Calculated properties

HfWO4 (P21, #4) was studied in PBE, where its formation energy equals -2.5 eV per atom.
Within PBE, TiW2VC2 (Pm, #6) is found to have an average volume per atom of 12 Å³ per atom.
Within revPBE, GaAlO3 (Cm, #8) is found to have an average volume per atom of 11 Å³ per atom.
Within PBE, AlGaN2 (Pmc21, #26) (3/3 superlattice) is found to have a mean Al–neighbor distance (4 nearest neighbors) of 1.914 angstrom.
PtNiSiGe (Pm, #6) (1/1 superlattice) was studied in PBE, where its DOS near E_F (about ±0.4 eV) equals 0.290 states/eV per atom.
CoFe (P-6m2) was studied in RPBE, where its DOS near E_F (about ±0.4 eV) equals 1.695 states/eV per atom and its electron spin polarization in an energy window around E_F equals 27.68 %.
Within PBE, Sb2FeGaO6 (R3) (remark: not the ground state) is found to have a largest local magnetic moment (spin contribution) of 3.653 μ_B.
A sheet of WTe2 (two layers, parallel, Te over a hollow) was studied in HSE06 (remark: doubtful), where its valence band maximum below the vacuum level equals 5.0 eV.
Within PBE, ScAlIn2N4 (P2/m, #10) (1/1 superlattice) is found to have an average volume per atom of 12 Å³ per atom.
Cd2SiGeN4 (P3m1, #156) (1/1 superlattice) was studied in PET-MAD-S 1.6 (machine-learned potential), where its formation energy equals 0.0 eV per atom.
Within PET-OMAD-S+D3(BJ) (machine-learned potential), a sheet of Y2Te2Se is found to have a formation energy of -1.4 eV per atom.
Within PET-OMat-S (machine-learned potential), Mn6AgZnC2 (P4/mmm, #123) is found to have an average volume per atom of 12 Å³ per atom.
Within PBEsol, Li2SrTaNbO7 (P4/mmm) (2 + 2 superlattice) is found to have an average volume per atom of 12 Å³ per atom.
A sheet of InS (two layers, turned 180°, S over S) was studied in PBEsol+D3, where its valence band maximum below the vacuum level equals 6.3 eV.
Within PET-MAD-S 1.6+D3(BJ) (machine-learned potential), WMoSe2Te2 (P3m1, #156) is found to have an average volume per atom of 23 Å³ per atom.
ThPSe (P4/nmm, #129) was studied in PBEsol, where its formation energy equals -1.5 eV per atom.
KNaAu2 (P4/mmm, #123) was studied in LDA (remark: doubtful), where its DOS near E_F (about ±0.4 eV) equals 0.162 states/eV per atom.
Fe2CoRhN (P4/mmm, #123) (1/1 superlattice) was studied in PBEsol, where its DOS near E_F (about ±0.4 eV) equals 1.012 states/eV per atom, its electron spin polarization in an energy window around E_F equals -32.34 % and its largest local magnetic moment (spin contribution) equals 2.359 μ_B.
WAlN2 (P3m1) was studied in SevenNet-l3i5 (machine-learned potential), where its formation energy equals -0.6 eV per atom.
AgPt (Pmmn, #59) (2/2 superlattice) was studied in PBE (remark: doubtful), where its DOS near E_F (about ±0.4 eV) equals 0.731 states/eV per atom.
A nanosheet of BiSbTe3 (bilayer, 180° twist, Te on top of Bi) was studied in PBE+D3(BJ), where its a-axis length equals 4.294 angstrom, its average nearest-neighbor distance equals 3.054 angstrom, its z_max − z_min of the atomic positions equals 17.79 angstrom and its vertical separation of the two layer centers equals 10.29 angstrom.
Within PET-OMAD-S+D3(BJ) (machine-learned potential), Cd3STeSe (Pmm2) (2 + 2 superlattice) is found to have an average volume per atom of 28 Å³ per atom.
Within PBEsol, AlB2P2As (I-4m2, #119) is found to have a calculated density of 3.421 g/cm3, an average nearest-neighbor distance of 2.083 angstrom, an a-axis length of 3.439 angstrom, a unit-cell parameter c of 15.22 angstrom and a mean Al–neighbor distance (4 nearest neighbors) of 2.311 angstrom.
WRu2Co (P-6m2, #187) was studied in LDA, where its magnetic moment per atom equals 0.3 μB per atom.